crystal	case	functional	remark	result
diamond-structure Ge (Fd-3m) in which Ti replaces 1.56% of the atoms (N_Ti = 6.8×10²⁰ cm⁻³)	periodically repeated neutral dopants, lattice constants fixed at the undoped r2SCAN values, no SOC, L-point conduction band edge	r2SCAN	not checked against measurements	energy shift on doping of the lowest component of the split conduction band minimum 0.045 eV; fraction of conduction-band-edge spectral weight in the lowest of the split levels 69 %; conduction band edge shift ΔE_c on doping (second-lowest split level) 0.318 eV; spectral weight carried by the second-lowest level arising from the conduction-band-edge splitting 10 %
2H-MoTe2:Se (P63/mmc, 6.25% Te-site substitution, [Se] = 1.6×10²¹ cm⁻³)	bulk layered compound, periodic impurities in the neutral charge state, lattice vectors from r2SCAN+rVV10 before doping, SOC off	HSE06 on r²SCAN+rVV10 geometries	not checked against measurements	energy shift on doping of the lowest component of the split conduction band minimum 0.013 eV; fraction of conduction-band-edge spectral weight in the lowest of the split levels 86 %; conduction band edge shift ΔE_c on doping (second-lowest split level) 0.139 eV; spectral weight carried by the second-lowest level arising from the conduction-band-edge splitting 11 %
cubic BN (F-43m) with C on 3.12% of the B sites (2.7×10²¹ cm⁻³)	periodic array of neutral dopants, at the undoped r2SCAN lattice, site symmetry 3m, no spin-orbit coupling	TASK on r²SCAN geometries	not checked against measurements; the conduction band edge is ill-defined	ΔE on doping (lowest sublevel of the split CB edge, majority spin) -2.193 eV; spectral weight of the lowest majority-spin level of the split conduction band minimum 9 %; energy shift upon doping of the second-lowest majority-spin level of the split conduction band minimum 0.034 eV; percentage spectral weight of the second-lowest split CBM level, majority-spin channel 66 %; doping-induced shift of the third-lowest level into which the conduction band edge splits, majority spin 0.429 eV; spectral weight of the third-lowest component of the split conduction band edge, spin majority 23 %
wurtzite CdSe (P63mc) with Ga on 6.25% of the Cd sites (1.1×10²¹ cm⁻³)	periodic array of neutral dopants, at the undoped r2SCAN+rVV10 lattice, no spin-orbit coupling	r2SCAN	not checked against measurements	energy shift on doping of the lowest component of the split conduction band minimum -0.288 eV; fraction of conduction-band-edge spectral weight in the lowest of the split levels 84 %; conduction band edge shift ΔE_c on doping (second-lowest split level) 0.812 eV; spectral weight carried by the second-lowest level arising from the conduction-band-edge splitting 14 %
CdTe (F-43m) with In on 6.25% of the Cd sites (9.0×10²⁰ cm⁻³)	periodic array of neutral dopants, at the undoped r2SCAN+rVV10 lattice, no spin-orbit coupling	TASK on r²SCAN geometries	not checked against measurements; its carriers are neither clearly free nor bound; the conduction band edge is ill-defined	ΔE on doping (lowest sublevel of the split CB edge, majority spin) -0.546 eV; spectral weight of the lowest majority-spin level of the split conduction band minimum 61 %; energy shift upon doping of the second-lowest majority-spin level of the split conduction band minimum 0.489 eV; percentage spectral weight of the second-lowest split CBM level, majority-spin channel 37 %
2H-MoSe2:O (P63/mmc, 6.25% Se-site substitution, [O] = 2.0×10²¹ cm⁻³)	bulk layered compound, periodic impurities in the neutral charge state, lattice vectors from r2SCAN+rVV10 before doping, SOC off	LAK on r²SCAN+rVV10 geometries	not checked against measurements	energy shift on doping of the lowest component of the split conduction band minimum 0.064 eV; fraction of conduction-band-edge spectral weight in the lowest of the split levels 61 %; conduction band edge shift ΔE_c on doping (second-lowest split level) 0.122 eV; spectral weight carried by the second-lowest level arising from the conduction-band-edge splitting 9 %; doping-induced shift of the third-lowest sublevel of the split conduction band edge 0.242 eV; spectral weight of the third-lowest level of the split bottom of the conduction band 17 %
heavily Se-doped In2O3 (Ia-3) with 3.12% substitution on the In sublattice (9.5×10²⁰ cm⁻³)	neutral dopant in a periodic supercell, site coordinated by 6 O, undoped r2SCAN lattice parameters, site symmetry 1, without SOC	TASK on r²SCAN geometries	not checked against measurements; another form is close in energy, and other methods may prefer it	energy shift on doping of the lowest component of the split conduction band minimum -2.271 eV; fraction of conduction-band-edge spectral weight in the lowest of the split levels 8 %; conduction band edge shift ΔE_c on doping (second-lowest split level) 0.076 eV; spectral weight carried by the second-lowest level arising from the conduction-band-edge splitting 86 %
Zn2SnO4 (P4122), with 12.5% of Zn replaced by Si (3.1 × 10^21 cm^-3)	neutral dopant in a periodic supercell, site coordinated by 4 O, undoped r2SCAN lattice parameters, site symmetry 1, without SOC	r2SCAN	not checked against measurements; the host is distorted throughout the cell; the conduction band edge is ill-defined	energy shift on doping of the lowest component of the split conduction band minimum -0.863 eV; fraction of conduction-band-edge spectral weight in the lowest of the split levels 72 %; conduction band edge shift ΔE_c on doping (second-lowest split level) 1.188 eV; spectral weight carried by the second-lowest level arising from the conduction-band-edge splitting 15 %